Calculated properties

PBEsol predicts that Co2FeAl (Cmmm) (Cmmm order with 50% unlike pairs) has a lattice parameter a of 5.593 Å, a b-axis length of 11.26 Å, a unit-cell parameter c of 2.840 Å, a D_calc of 7.455 g/cc and an average nearest-neighbor distance of 2.425 Å.

PBEsol predicts that PtPdNi2Si4 (Pm) has a lattice parameter a of 5.336 Å, a b-axis length of 3.430 Å, a unit-cell parameter c of 11.62 Å, a D_calc of 8.297 g/cc, an average nearest-neighbor distance of 2.331 Å and an angle β between the conventional lattice vectors a and c of 90.27 deg.

PBE predicts that ordered CsBr0.5I0.5 (P4/mmm) ((001)-plane biaxial strain: -1%) has a lattice parameter a of 4.478 Å, a unit-cell parameter c of 9.101 Å, a D_calc of 4.301 g/cc, an average nearest-neighbor distance of 3.867 Å, a shortest bond length from Br to its first coordination sphere of 3.834 Å and a longest Br bond length in the first coordination shell of 3.834 Å.

PBE predicts that ordered Pd2Ge0.5Si0.5 (Pmmn) has a lattice parameter a of 4.375 Å, a b-axis length of 5.670 Å, a unit-cell parameter c of 7.210 Å, a D_calc of 9.776 g/cc and an average nearest-neighbor distance of 2.500 Å.

PBE predicts that Al1 Ga3 In2 N6 (Pm) ((001)-plane biaxial strain: +1.5%) has a lattice parameter a of 5.819 Å, a b-axis length of 3.361 Å, a unit-cell parameter c of 8.135 Å, a D_calc of 5.739 g/cc, an average nearest-neighbor distance of 1.986 Å and a shortest bond length from In to its first coordination sphere of 2.118 Å.

PBE predicts that Co1 Fe1 K2 Se4 (C2) ((001)-plane biaxial strain: +2.4%) has a lattice parameter a of 7.467 Å, a b-axis length of 12.05 Å, a unit-cell parameter c of 5.507 Å, a D_calc of 3.700 g/cc, an average nearest-neighbor distance of 2.602 Å and a shortest bond length from Se to its first coordination sphere of 2.325 Å.

PBE predicts that ordered Ge1.5Si1.5N4 (Cc) ((010)-plane biaxial strain: +3%) has a lattice parameter a of 8.328 Å, a b-axis length of 13.65 Å, a unit-cell parameter c of 5.992 Å, a D_calc of 4.038 g/cc, an average nearest-neighbor distance of 1.799 Å and a shortest bond length from Ge to its first coordination sphere of 1.841 Å.

PBE+D3(BJ) gives 3R-WS2 (R3m) (under uniaxial strain of -1% in the [0001] direction) a lattice parameter a of 3.159 Å, a unit-cell parameter c of 17.93 Å, a D_calc of 7.975 g/cc, an average nearest-neighbor distance of 2.407 Å, a shortest bond length from S to its first coordination sphere of 2.406 Å and a longest S bond length in the first coordination shell of 2.407 Å. Experiment gives unstrained WS2 (3R, R3m) a = 3.162, c = 18.5 Å and a density of 7.73 g/cm³.

rVV10 predicts that Ge1 Sb2 Se4 (I-4m2) has a lattice parameter a of 5.799 Å, a unit-cell parameter c of 11.45 Å, a D_calc of 5.452 g/cc, an average nearest-neighbor distance of 2.871 Å and a minimum nearest-neighbour distance for Ge of 2.835 Å.

PBEsol predicts that Fe1 La4 Mn3 Si4 (Pmm2) ((001)-plane biaxial strain: -3%) has a lattice parameter a of 3.913 Å, a b-axis length of 7.785 Å, a unit-cell parameter c of 7.641 Å, a D_calc of 6.339 g/cc, an average nearest-neighbor distance of 2.546 Å and a shortest bond length from La to its first coordination sphere of 2.986 Å.

PBEsol predicts that Pt3Cu2Hg3 (P4mm) has a lattice parameter a of 4.059 Å, a unit-cell parameter c of 7.876 Å, a D_calc of 16.82 g/cc, an average nearest-neighbor distance of 2.720 Å, a shortest bond length from Hg to its first coordination sphere of 2.804 Å and a longest Hg bond length in the first coordination shell of 3.132 Å.

PBE gives Sb4Bi3Cl3 (C2/m) a lattice parameter a of 23.96 Å, a b-axis length of 3.989 Å, a unit-cell parameter c of 7.240 Å, a D_calc of 6.047 g/cc, an average nearest-neighbor distance of 2.875 Å and an angle β between the conventional lattice vectors a and c of 104.4 deg.

PBEsol gives Ge3 S1 Se3 Sn1 (Pmm2) (under uniaxial strain of -0.75% in the [001] direction) a lattice parameter a of 3.944 Å, a b-axis length of 5.635 Å, a unit-cell parameter c of 8.004 Å, a D_calc of 5.653 g/cc, an average nearest-neighbor distance of 2.676 Å and a shortest bond length from Se to its first coordination sphere of 2.641 Å.

PBEsol gives V1 W1 (Cmmm) ((001)-plane biaxial strain: -1%) a lattice parameter a of 3.039 Å, a b-axis length of 4.361 Å, a unit-cell parameter c of 4.304 Å, a D_calc of 13.67 g/cc, an average nearest-neighbor distance of 2.634 Å and a shortest bond length from W to its first coordination sphere of 2.634 Å.

PBE gives Lu1 Ni1 Si1 (Pnma) a lattice parameter a of 6.678 Å, a b-axis length of 4.100 Å and a unit-cell parameter c of 7.075 Å.

PBEsol predicts that SnGeBi2Te5 (Cm) (+3.6% uniaxial strain along [100]) has a lattice parameter a of 14.16 Å, a b-axis length of 6.169 Å, a unit-cell parameter c of 9.819 Å, a D_calc of 6.955 g/cc, an average nearest-neighbor distance of 2.951 Å and a shortest bond length from Ge to its first coordination sphere of 2.833 Å.